{"formula": "HfO2(001) (monoclinic, hydroxylated, bridging OH at 7.6 nm⁻²)", "case": "surface Hf atom (bonded to 6 O, and to N of the adsorbate; 1.1 Å below the adsorbate-free surface's top heavy atom) beside reacted Sn(NMe2)4 (turned into C8H25N4Sn (with H from the slab, on Hf and O)), surface coverage 0.95 nm⁻²", "xc": "r²SCAN+rVV10", "remark": "other products may be lower", "shortest bond length Hf-O [Å]": 2.03, "longest bond length Hf-O [Å]": 2.23, "bond length Hf-N (to the adsorbate) [Å]": 2.44}
{"formula": "Ru(0001)-(2×2) with 0.25 ML of O in hcp sites", "case": "Hf atom (bonded to 4 O, and to O of the surface) of intact adsorbed Hf(OtBu)4, surface coverage 0.57 nm⁻²", "xc": "r²SCAN+rVV10", "remark": "a bond of the surface opens", "shortest bond length Hf-O [Å]": 1.93, "longest bond length Hf-O [Å]": 2.21, "bond length Hf-O (to the surface) [Å]": 2.17, "height above the adsorbate-free surface's top heavy atom [Å]": 1.7}